Calculated properties

Task: estimate the SCAN+rVV10 result for a neutral Se-site vacancy in Cr2S3Se (P3m1) (24-atom cell, from the pure elements) (remark: doubtful: it includes the strain energy of another functional's geometry).
Answer: energy of formation 1.07 eV

Q: What does GGA-PBEsol give for a neutral Ca interstitial in SrCaNI (R3m) (28-atom cell, from the pure elements)?
A: The energy of formation is 3.92 eV.